pristine p(2×2)-reconstructed Si(100) with buckled dimers, Si atom (in I2Si; bonded to 2 I, and to Si of the surface) of reacted SiI4 (split into I2Si (on Si) and 2 × I (on Si)), coverage 0.85 × 10¹⁴ cm⁻² by r2SCAN on r2SCAN+rVV10 geometries (remark: other products may be lower) -> Bader charge of Si (ground state) 0.48 e, Bader charge of Si (with the core hole, counting its charge) -0.01 e, adsorbate's gain of Bader electrons with the core hole (which overstates the charge transfer) 0.82
amorphous SiO₂ with 4.1×10¹⁴ OH/cm², acetic acid adsorbed, surface cell area 1.45 nm² by transition-state theory on r2SCAN+rVV10 (remark: not checked against measurements; one patch of a glass that a learned potential made; the slab has a lower form) -> Arrhenius activation energy of molecular desorption (250 °C) 1.00 eV, log10 of the prefactor of molecular desorption in s⁻¹ (250 °C) 17.8, log10 of the rate constant of molecular desorption in s⁻¹ (150 °C) 5.9, log10 of the rate constant of molecular desorption in s⁻¹ (250 °C) 8.2, log10 of the rate constant of molecular desorption in s⁻¹ (350 °C) 9.7, log10 of the rate constant of molecular desorption in s⁻¹ (450 °C) 10.8
amorphous InGaZnO4 of low density (5.53 g/cm³), Ga atom (bonded to 4 O at 1.82 to 1.89 Å), defect-free, quenched sample 5 by r2SCAN with semicore states (remark: such values missed their lab check; a learned potential made the glass) -> quadrupole coupling C_Q of ⁷¹Ga 15.8 MHz
gas-phase reaction P(SH)3 → P(SH)2 + SH by a collision-limit estimate on r2SCAN-D4//PBE0-D3(BJ) (remark: not checked against measurements) -> log10 of an upper bound on the high-pressure rate constant in s⁻¹ (200 °C) -8.7, log10 of an upper bound on the high-pressure rate constant in s⁻¹ (300 °C) -4.0, log10 of an upper bound on the high-pressure rate constant in s⁻¹ (400 °C) -0.7
amorphous In-Ga-Zn-O (In:Ga:Zn = 1:1:4), O atom (bonded to 1 In, 1 Ga and 2 Zn at 1.86 to 2.28 Å), defect-free quenched configuration #4 by r2SCAN with semicore states (remark: such values missed their lab check; a learned potential made the glass) -> quadrupole coupling C_Q of ¹⁷O -2.10 MHz
tetragonal (P42/nmc) ZrO2 with Ce on 9.38% of the cation sites, stress-free, one quasi-random Zr29Ce3O64 cell by r2SCAN+rVV10 (remark: not checked against measurements) -> mean optical permittivity 5.30
hydroxyl-terminated monoclinic HfO₂(1̄11) with 2.3 terminal and 2.3 bridged OH per nm², band of the Hf-Cl stretch of Cl bonded to Hf (one mode per cell) at the reacting site after the step O-H* + O-HfCl3* → (O)2HfCl2* + HCl (earlier: HfCl4 binds at O-H and loses Cl as HCl), 1.3 nm² surface cell by GGA-PBEsol (remark: the product may have lower forms) -> mean length of the stretching bonds 2.343 Å
H-terminated Ge(110), reaction SnCl2(g) + H* → SnHCl2* (insertion in a surface bond) at a surface Ge atom, 1.36 nm² supercell by HSE06-D3(BJ)//r2SCAN+rVV10 with a CCSD(T) cluster correction (remark: not checked against measurements) -> adsorption energy before reaction (negative if bound) -0.68 eV, reaction energy (from the separated reactants to the product) -0.71 eV